{"compound": "V–Ta pair (neutral atoms, isolated)", "system": "lowest state found, E(AB) − E(A) − E(B)", "method": "scalar-relativistic MP2", "remark": "not checked against measurements; lacks spin-orbit coupling, which matters here; less sure, as one determinant describes the pair poorly; far from CCSD(T), as second order isn't enough", "V(r = 1.5 Å) [eV]": -1.782, "V(r = 1.8 Å) [eV]": -5.300}
{"compound": "C–Br pair (neutral atoms, isolated)", "system": "lowest state found, E(AB) − E(A) − E(B)", "method": "scalar-relativistic LDA", "remark": "not checked against measurements", "V(r = 0.9 Å) [eV]": 60.77, "V(r = 1 Å) [eV]": 34.88, "V(r = 1.1 Å) [eV]": 18.59, "V(r = 1.2 Å) [eV]": 8.562, "V(r = 1.3 Å) [eV]": 2.508, "V(r = 1.4 Å) [eV]": -1.058}
{"compound": "V–Bi pair (neutral atoms, isolated)", "system": "lowest state found, E(AB) − E(A) − E(B)", "method": "scalar-relativistic CCSD(T)", "remark": "not checked against measurements; lacks spin-orbit coupling, which matters here; less sure, as one determinant describes the pair poorly", "V(r = 1.4 Å) [eV]": 39.95, "V(r = 2.4 Å) [eV]": -1.201}
{"compound": "an isolated pair of neutral N and Te atoms", "system": "lowest electronic state found, relative to the separate atoms", "method": "scalar-relativistic Hartree-Fock", "remark": "not checked against measurements", "V(r = 0.15 Å) [eV]": 11847.8, "V(r = 0.2 Å) [eV]": 6861.4, "V(r = 0.25 Å) [eV]": 4249.2, "V(r = 0.3 Å) [eV]": 2796.3, "V(r = 0.35 Å) [eV]": 1947.1, "V(r = 0.4 Å) [eV]": 1410.3}